Task: estimate the HSE06+D3(BJ) result for Zr2Sn2PtS10 (P-3m1).
Answer: lowest optical phonon at the zone centre (negative if imaginary) 19.47 cm⁻¹

Q: What does MACE-MPA-0 (machine-learned potential) give for Hf2Ti2N3 (Imm2)?
A: The lowest optical phonon at the zone centre (negative if imaginary) is 116.5 cm⁻¹.

Task: estimate the HSE06 result for NbRu2Zn (Fm-3m) (at 10 GPa).
Answer: lowest optical phonon at the zone centre (negative if imaginary) 193.7 cm⁻¹

Task: estimate the WC result for AgPtY2 (Fm-3m, #225).
Answer: lowest optical phonon at the zone centre (negative if imaginary) 53.00 cm⁻¹

Q: What does PBEsol give for Cu2PtTi (I4/mmm, #139)?
A: The lowest optical phonon at the zone centre (negative if imaginary) is 144.8 cm⁻¹, the resistivity from phonons at 300 K (in the basal plane) is 32.56 μΩ cm, the resistivity from phonons at 300 K (along c) is 78.31 μΩ cm, the electron-phonon coupling constant λ is 0.704 and the electrons' mean free path at 300 K is 4.617 nm.

Task: estimate the r²SCAN result for D019 Mn3Ge (uniaxial [0001] strain of -0.75%).
Answer: lowest optical phonon at the zone centre (negative if imaginary) 113.8 cm⁻¹

Q: What does optB88-vdW give for Sn2SiGe3 (P3m1, #156)?
A: The lowest optical phonon at the zone centre (negative if imaginary) is 41.37 cm⁻¹.

Q: What does LDA give for ordered Ba0.5Ca0.5As (P-6m2, #187) (uniaxial [1-100] strain of -2%)?
A: The lowest optical phonon at the zone centre (negative if imaginary) is 97.42 cm⁻¹.

Q: What does PBEsol give for MoCr2Nb2Ta (Cmmm, #65)?
A: The lowest optical phonon at the zone centre (negative if imaginary) is 68.47 cm⁻¹.

Task: estimate the HSE06 result for MnIrCu2 (I4/mmm).
Answer: lowest optical phonon at the zone centre (negative if imaginary) 143.6 cm⁻¹

Q: What does r²SCAN give for AgCsTe (P63/mmc, #194)?
A: The lowest optical phonon at the zone centre (negative if imaginary) is 34.90 cm⁻¹.

Task: estimate the PBEsol result for Ru7Ta (P-6m2, #187).
Answer: lowest optical phonon at the zone centre (negative if imaginary) 48.34 cm⁻¹, resistivity from phonons at 300 K (in the basal plane) 11.48 μΩ cm, resistivity from phonons at 300 K (along c) 27.76 μΩ cm, electron-phonon coupling constant λ 0.614 and electrons' mean free path at 300 K 5.933 nm

Q: What does Hartree-Fock+SOC give for RhLiF4 (Cmmm, #65) (+2.4% strain along the [010] axis, no transverse cell relaxation)?
A: The lowest optical phonon at the zone centre (negative if imaginary) is 84.98 cm⁻¹.

Task: estimate the PBEsol result for NiSrSi (P4/nmm, #129) (-0.5% (001) biaxial strain).
Answer: lowest optical phonon at the zone centre (negative if imaginary) 86.79 cm⁻¹

Task: estimate the GFN1-xTB (tight binding) result for Al3PAs2 (I-4m2, #119).
Answer: lowest optical phonon at the zone centre (negative if imaginary) 62.21 cm⁻¹

Task: estimate the r2SCAN+D3(BJ)-ATM result for orthorhombic InYO3 (at p = 6 GPa).
Answer: lowest optical phonon at the zone centre (negative if imaginary) 27.09 cm⁻¹, mean electronic relative permittivity 4.190 and long-wavelength refractive index (mean over directions) 2.047